Formula; Space group; Case; Method; Remark; Result
reaction CO* → C* + O* on Al/Cu-terminated θ-CuAl2(101); -; -; harmonic transition-state theory on r2SCAN+rVV10//rev-vdW-DF2; "the same calculation in rev-vdW-DF2 missed its lab check on barriers; the surface itself rearranges"; log10 of the backward rate constant in site⁻¹ s⁻¹ at 300 °C and unit coverages -6.4
beta-gallium oxide; -; Zn-on-Ga substitution paired with a S-on-O substitution, charge +1, on the O site with 3 Ga at 1.84 to 1.94 Å and the Ga site with 6 O at 1.94 to 2.07 Å, atom: Zn with 5 O at 1.96 to 2.14 Å and 1 S at 2.65 Å, part of the defect; r²SCAN; -; ground-state q_Bader(Zn) 1.36 e
amorphous phase of In-Ga-Zn-O with 1:1:4 cation stoichiometry; -; "O atom (bonded to 1 In, 2 Ga and 1 Zn; 3.77 Å from the defect) at an O vacancy (charge +2; the missing O was bonded to 4 Zn; nearest metals Zn at 1.9 Å, Zn at 2.0 Å, Zn at 2.2 Å, Zn at 2.5 Å and Zn at 3.4 Å)"; LAK on r2SCAN geometries; "such values missed their lab check; a learned potential made the glass; includes a lasting rearrangement of the glass"; ¹⁷O quadrupole coupling C_Q (eQV_zz/h) 3.85 MHz
InF3(01-12); -; reaction In* + F* + iPrOH(g) → In(OiPr)* + HF(g) at a top In atom (originally bonded to 6 F), A = 1.17 nm² per surface cell; RPBE//r2SCAN+rVV10; not checked against measurements; energy change on ligand uptake 0.38 eV
aluminum nitride; -; Zn-on-Al substitution paired with an Y-on-Al substitution, charge 0, spin 1/2, about Cs symmetry, nucleus: Al with 4 N at 1.85 to 1.89 Å, 1.87 Å from the atom with the most spin, mean of 2 alike; r2SCAN on HSE06 geometries; -; "quadrupole coupling constant C_Q(²⁷Al) -4.36 MHz; N↑ − N↓ in the atom's Voronoi cell -0.004 electrons"
3C-SiC; F-43m; C on Si's site next to interstitial H, 3C polytype, charge 0, spin 1/2, about C3v symmetry, nucleus: C with 1 C at 1.57 Å and 3 Si at 1.90 to 1.95 Å, 1.57 Å from the atom with the most spin, mean of 3 alike; HSE06; -; "smallest-magnitude principal value of the ¹³C hyperfine tensor -10.1 MHz; principal ¹³C hyperfine coupling constant of intermediate magnitude -14.5 MHz; largest-magnitude principal value of the ¹³C hyperfine tensor -16.0 MHz; core-polarization contribution to the ¹³C isotropic hyperfine coupling constant 0.86 MHz"
the aqueous cleavage of the Ga-P bond of Ga(OH)2(H2O)-PH2 (a cluster model of GaP) by H3PO4; -; 6 further explicit waters, etchant at 1 mol/L, a path on which the metal first binds the new group; PBE0-D3(BJ)/SMD//B3LYP-D4; "this method missed its lab check; the change with temperature is unreliable; the metal has fewer neighbors than in many solids, so may react far more easily than its film; the metal may hold too few waters; ωB97M-V's barriers on metals are below measured ones"; "common logarithm of the transition-state theory (TST) rate per bond per second in 1 molar etchant at 80 °C 4.4; common logarithm of the transition-state theory (TST) rate per bond per second in 1 molar etchant at 160 °C 5.9"
gaseous Zn(CF3)2; -; name: bis(trifluoromethyl)zinc; G0W0@ωB97X-D3(BJ)//ωB97X-D3(BJ); not checked against measurements; "vertical ionization energy from occupied level 14 (counted from the HOMO, degenerate levels as one) 38.0 eV; vertical ionization energy from occupied level 15 (counted from the HOMO, degenerate levels as one) 40.4 eV"
O vacancy with added H near the interface of orthorhombic Hf0.5Zr0.5O2(100) on amorphous SiO2; -; 0.3 Å deep in the o-phase Hf0.5Zr0.5O2, relative to interface 2; r²SCAN; "one site in one model; the defect moves or rebonds away from this site; the passivant doesn't stay bonded at the defect; a nearby site is lower; a lower state of another sort isn't counted; includes a wider rearrangement of the stack; its depth differs with its charge; not checked against measurements"; binding energy (positive if bound) relative to interstitial H 2.8 Å into the amorphous SiO2 (Fermi level at the VBM of orthorhombic Hf0.5Zr0.5O2) -0.40 eV
NH3* dissociation to NH2* + H* on the Ru/Si termination of CsCl-type RuSi(110), N-precovered at 6.2 nm⁻²; -; lateral cell area: 0.97 nm²; harmonic transition-state theory on rev-vdW-DF2; "this method missed its lab check on clean surfaces' barriers; the surface itself rearranges; any barrier to entering the layer is left out"; log10 of the probability of reaction per impinging gas molecule at 300 °C, provided the layer does not block it -2.9
α-cristobalite SiO2(101) with 4.9 Q³ silanols/nm²; -; "C atom (bonded to 3 H and C; one of 3 alike) of intact adsorbed Al(OEt)3, 0.61 nm⁻² coverage"; r2SCAN ΔSCF on r2SCAN+rVV10 geometries; not checked against measurements; "core-level C 1s binding-energy shift (relative to C bonded to 3 H and C in gaseous Al(OEt)3) -0.42 eV; initial-state part of the C 1s shift (relative to C bonded to 3 H and C in gaseous Al(OEt)3) 0.21 eV; final-state (screening) part of the C 1s shift (relative to C bonded to 3 H and C in gaseous Al(OEt)3) -0.63 eV"
the aqueous cleavage of the Si-O bond of SiF3-OGa(OH)2(H2O) (a cluster model of a silicate of Ga) by HF; -; 3 further explicit waters, etchant at 1 mol/L, associative path; ωB97M-V/C-PCM//B3LYP-D4; "this method missed its lab check; includes the metal's uptake of water; the metal may hold too few waters; forms with a further bridge, which can be much lower, were left out"; "relative Gibbs energy of intermediate 3 (adduct, 25 °C, separated reactants = 0) -28.7 kJ mol⁻¹; Gibbs free energy of the fourth intermediate (adduct) relative to the separated reactants at 25 °C -27.2 kJ mol⁻¹; ΔG(TS5, Si-O breaking) at 25 °C relative to separated reactants 8.9 kJ mol⁻¹; Gibbs free energy of the product complex relative to the separated reactants at 25 °C -0.7 kJ mol⁻¹"
SiH3 on Si-terminated C54 TiSi2(111) with a preadsorbed fluorine density of 15.4 × 10¹⁴ atoms/cm²; -; lateral cell area: 1.36 nm²; rev-vdW-DF2; "this method missed its lab check on clean surfaces; the surface itself rearranges; the layer rearranges into a lower form than its reference; the layer has a lower arrangement that the search missed; may include a further rebuilding of the surface"; "formation energy referenced to gas-phase SiH4 and H2 0.60 eV; ΔΔE_ads vs. clean surface (positive = weaker binding) 1.00 eV"
non-crystalline In-Zn oxide of metal composition In:Zn = 5:1; -; "In atom (bonded to 5 O; 3.10 Å from the defect) at interstitial H (charge +1; as a hydroxyl; nearest metals In at 2.6 Å, In at 2.7 Å, In at 2.7 Å, In at 2.8 Å and In at 2.8 Å)"; r²SCAN; "not checked against measurements; a learned potential made the glass; without the cell's charged background, about 0.2 eV higher per unit of positive charge; with the core hole its sign may differ"; "ΔE_B(In 1s, initial state) with respect to the pristine-film In average -0.01 eV; defect-induced initial-state shift in the In 1s binding energy of the same atom 0.12 eV"
oxidation of the Ge–Si bond in Ge(OSiH3)2(SiH3)-SiH3 (a cluster model of native-oxide-covered SiGe) by aqueous H2O2; -; stepwise oxidative pathway, 1 M etchant, 3 added explicit waters; ωB97M-V/SMD//B3LYP-D4; "this method missed its lab check; ωB97M-V's barriers for Ge and SiGe are far above those from measured etch rates"; "gas-phase electronic term ΔE‡_gas of the Gibbs energy of activation at 25 °C 14.1 kJ mol⁻¹; implicit-solvent correction to the activation free energy at 25 °C 15.6 kJ mol⁻¹; ZPE correction to the activation free energy at 25 °C 0.8 kJ mol⁻¹; thermal correction to ΔH‡ at 25 °C (ZPE not included) -1.1 kJ mol⁻¹; entropic barrier −TΔS‡ at 25 °C 55.4 kJ mol⁻¹"
amorphous phase of In-Ga-Zn-O with 3:1:1 cation stoichiometry; -; "O atom (bonded to 2 In and 1 Ga; 1.89 Å from the defect) at interstitial H (charge -1; as a hydroxyl; nearest metals Zn at 2.4 Å, In at 2.6 Å, Ga at 2.6 Å, In at 2.7 Å and In at 2.9 Å)"; LAK on r2SCAN geometries; "such values missed their lab check; a learned potential made the glass; metals trap two of the electrons, and in HSE06 such forms are almost never as stable as charge +1; includes a lasting rearrangement of the glass"; ¹⁷O quadrupole coupling C_Q (eQV_zz/h) 5.28 MHz